formula & case & theory & remark & result \\
\hline
amorphous SiO2 surface with 4.1 OH groups per square nanometer & reaction (O)2AlCl* + H2O → (O)2Al(OH)* + HCl (co-reactant's ligand exchange; following O-H* + AlCl3 → O-AlCl2* + HCl and then O-H* + O-AlCl2* → (O)2AlCl* + HCl; the grafted Al is bonded to two O and one OH of the surface), 1.45 nm² supercell & r2SCAN+rVV10 & not checked against measurements; includes a rearrangement of the surface; one patch of a glass that a learned potential made & binding energy of the reactant to the surface (negative if bound) -1.44 eV \\
F-terminated bixbyite In2O3(111) (3.4 F nm⁻²) & ligand transfer F* + Al(CH3)3 → CH3* + AlF(CH3)2, which hands CH3 to a top In atom (originally bonded to 3 O and 3 F; already with 2 CH3 in place of as many F; already 2.7 Å from its original site), 1.78 nm² surface cell & RPBE//r2SCAN+rVV10 & not checked against measurements; the reagent may bind far more strongly at the surface's O & adsorption energy E_ads prior to reaction, with negative values for exothermic adsorption -0.46 eV \\
CaF2(111) & ligand transfer F* + Hhfac → hfac* + HF, which hands hfac to a top Ca atom (originally bonded to 7 F), 1.52 nm² surface cell & RPBE//r2SCAN+rVV10 & not checked against measurements & adsorption energy E_ads prior to reaction, with negative values for exothermic adsorption 0.49 eV; ΔE (separated reactants → separated products) 1.06 eV \\
amorphous Si3N4 with 4.3 × 10¹⁴ F/cm² and 4.3 × 10¹⁴ NH/cm² & etch step (*N)2(*NH)SiF + COF2(g) → (*N)2SiF2 + *NH(COF) (COF2 breaking the Si-N back bond (to *NH)), 1.16 nm² slab cell, reaction at the Si with starting bonds of 1.59 Å to F and 1.69, 1.80 and 1.84 Å to N, of which the 1.69 Å one is cleaved & HSE06-D3(BJ)//r2SCAN+rVV10 & not checked against measurements; one patch of a glass that a learned potential made; one site of one small amorphous model; the surface is metastable, as it has a lower form & adsorption energy ΔE_ads of the unreacted species (more negative = more strongly bound) -0.36 eV \\
fluorinated (-111) facet of m-HfO2 carrying 18.3 F per square nanometre & ligand transfer F* + In(CH3)3 → CH3* + InF(CH3)2, which hands CH3 to a top Hf atom (originally bonded to 5 F and 3 O), 1.31 nm² surface cell & RPBE//r2SCAN+rVV10 & not checked against measurements; the starting site has a lower form; the surface is metastable, as it has a lower form & adsorption energy E_ads prior to reaction, with negative values for exothermic adsorption 0.29 eV; ΔE (separated reactants → separated products) 1.12 eV; reaction energy from the separated reactants to the adsorbed products, before desorption -0.54 eV; energy of the desorbed gaseous product relative to its adsorbed state 1.66 eV \\
GaN(10-10) with NH2 and H coadsorbed on all surface Ga and N sites, respectively (one per site) & reaction N-GaMe2* + N → N-GaMe(CH2)* + NH (hydrogen abstraction by a radical; following N-H* + GaMe3 → N-GaMe2* + CH4; the grafted Ga is bonded to one N and one NH2 of the surface), 0.99 nm² supercell & r2SCAN+rVV10 & not checked against measurements; no other adsorption site was searched & binding energy of the reactant to the surface (negative if bound) -0.09 eV \\
InN(0001):H & reaction GaCl3(g) + H* → GaCl2* + HCl(g) (exchange with a surface group; the molecule's Cl atom bonds to the surface group's H atom, and the rest of the molecule stays on the surface) at a surface In atom, three out of four top-layer atoms carry H, 1.30 nm² simulation cell & HSE06-D3(BJ)//r2SCAN+rVV10 & not checked against measurements & E_ads of the unreacted molecule (negative = bound) -1.87 eV; energy of the separated products relative to the separated reactants -1.32 eV \\
bare GaAs(110) & reaction WF6 → WF5* + F* (dissociative adsorption), 1.35 nm² cell & HSE06-D3(BJ)//r2SCAN+rVV10 & not checked against measurements & E_ads of the unreacted molecule (negative = bound) -0.57 eV; reaction energy relative to the separated reactants -0.44 eV \\
hydrogen-terminated Ge(111) surface & reaction SnCl2(g) + H* → SnHCl2* (insertion in a surface bond) at a surface Ge atom, 1.25 nm² surface cell & rev-vdW-DF2//r2SCAN+rVV10 & not checked against measurements & E_ads of the unreacted molecule (negative = bound) -0.49 eV; reaction energy relative to the separated reactants -0.42 eV \\
chlorinated α-Al2O3(0001) with surface densities of 5.1 nm⁻² terminal Cl and 5.1 nm⁻² bridging OH & reaction O-H* + SiH3(NiPr2) → O-SiH3* + HNiPr2 (first ligand exchange), 1.37 nm² surface cell & HSE06-D3(BJ)//r2SCAN+rVV10 & not checked against measurements & E_ads of the unreacted molecule (negative = bound) -0.41 eV; energy of the separated products relative to the separated reactants 0.32 eV; overall reaction energy at the best site found, separated reactants to separated products 0.05 eV \\
H-terminated Si(100)-(2×1) (one H per dimer atom) & etch step H2O2(g) → H2O (near the surface, with no covalent bond to it) + O (on a further Si and a further Si), with the surface's Si-Si parted (the first reaction of H2O2 near the Si-Si dimer bond of (*Si)2(*SiH)SiH; biaxially strained by -2%), 1.14 nm² surface cell & r2SCAN+rVV10 & not checked against measurements & adsorption energy ΔE_ads of the unreacted species (more negative = more strongly bound) -0.26 eV; reaction energy from separated reactants to product -5.38 eV \\
H-terminated Si0.5Ge0.5(100)-(2×1) with one H per dimer atom & etch step (*Ge)(*Si)(*SiH)GeH + H2O(g) → (*Ge)(*SiH)GeH(OH) + *SiH (H2O breaking the Ge-Si back bond), at the reacting Ge, whose initial neighbours H, Si, Si and Ge sit at 1.54, 2.40, 2.46 and 2.44 Å, with cleavage of the 2.40 Å bond, lateral cell area 1.22 nm² & rev-vdW-DF2//r2SCAN+rVV10 & not checked against measurements; one random arrangement of the alloy & adsorption energy ΔE_ads of the unreacted species (more negative = more strongly bound) -0.22 eV; reaction energy from separated reactants to product 0.59 eV \\
LaF3(0001) & ligand transfer F* + AlCl(CH3)2 → Cl* + AlF(CH3)2, which hands Cl to a top La atom (originally bonded to 9 F; already with 2 Cl in place of as many F), 1.33 nm² cell & ωB97M-V//r2SCAN+rVV10 & not checked against measurements & adsorption energy E_ads prior to reaction, with negative values for exothermic adsorption -1.89 eV; ΔE (separated reactants → separated products) -0.40 eV; reaction energy from the separated reactants to the adsorbed products, before desorption -2.35 eV; energy of the desorbed gaseous product relative to its adsorbed state 1.96 eV \\
uncovered Pt(111) surface & reaction O2 → O* + O* (dissociative adsorption), 1.07 nm² surface cell & r2SCAN+rVV10 & not checked against measurements; its electronic state is in doubt & E_ads of the unreacted molecule (negative = bound) -0.77 eV; reaction energy relative to the separated reactants -0.85 eV; reaction energy at the most stable site found, from separated reactants to product -2.54 eV \\
bare tetragonal SrTiO3(001), SrO-ended & etch step CH2F2(g) → CH2F (on 1 O and 1 Sr) + F (on 2 Sr), with the surface's Ti-O and Sr-O parted (CH2F2 breaking its C-F bond), 1.21 nm² cell & RPBE//r2SCAN+rVV10 & not checked against measurements & adsorption energy E_ads prior to reaction, with negative values for exothermic adsorption -0.08 eV; reaction energy from the separated reactants to the product -2.06 eV \\
bare (10-10) facet of AlN & etch step *AlCl2 + Cl2(g) → *AlCl2-Cl + Cl (on 1 Al and 1 N), where Cl is shared with Al (Cl2 splitting its Cl-Cl bond; once the site has reacted with 2 Cl2), 0.93 nm² surface cell & r2SCAN+rVV10 & not checked against measurements & adsorption energy E_ads prior to reaction, with negative values for exothermic adsorption -1.22 eV \\